Simulation summary

We ran DFT (PBEsol) on Mg3SnS4 (P4/mmm) and found that its DOS within ~0.2 eV of EF is 0.023 states/eV per atom, its G_VRH is 42.77 GPa, its VRH-averaged elastic modulus E is 106.8 GPa, its elastic stiffness coefficient c11 is 123.9 GPa, its elastic stiffness coefficient c12 is 55.59 GPa and its elastic stiffness coefficient c13 is 31.66 GPa.